First-principles data

Ga dangling bond with three N back-bonds plus an added O atom near the interface between SiO₂ and the polar faces of GaN, 0.7 Å deep in GaN, interface 1, Ga-face (0001) GaN/SiO₂; TASK (remark: one site in one model; a lower structure may be missing; the passivant also bonds to other atoms; the same calculation in HSE06 missed its lab check); Fermi level position above the GaN VBM where the stable charge state changes between +1 and 0: 0.07 eV; Fermi level position above the GaN VBM where the stable charge state changes between 0 and -1: 0.41 eV
an N dangling bond (backed by two Si) with added F near the interface of Si3N4 on the polar faces of GaN, 2.5 Å into the amorphous Si3N4 from interface 2, the N face, (000-1), of GaN against Si3N4; HSE06 (remark: one site in one model; the glass itself may hold the carrier; a lower structure may be missing; the passivant doesn't stay bonded at the defect; the defect moves or rebonds away from this site; this method missed its lab check); Fermi level position above the GaN VBM where the stable charge state changes between +2 and +1: 0.78 eV